At the r2SCAN+U level, Tl2CeBr5 (#62) shows a size of the spin moment per cerium atom with spin-orbit interaction included of 0.99 μ_B and a net spin magnetisation including spin-orbit coupling of 0.99 μB per formula unit.